DFT results

r2SCAN+rVV10 run on AgTeF6 (No. 225), (111) biaxial strain, ε = +1.6% finished: density of states within about 0.2 eV of the Fermi energy = 0.175 states/eV per atom